First-principles data

* Cd12 Gd1 Hg3 P1 S15 in No. 160: r²SCAN+rVV10 (remark: the magnetic order is undecided) net magnetic moment 0.22 μB per atom
* chromium (Cr) in No. 229: r²SCAN net magnetic moment 0.00 μB per atom
* BiCuPtS3 in P212121: HSE net magnetic moment 0.00 μB per atom
* vanadyl arsenate (VO(AsO4)) in No. 2: r²SCAN+rVV10 net magnetic moment 0.00 μB per atom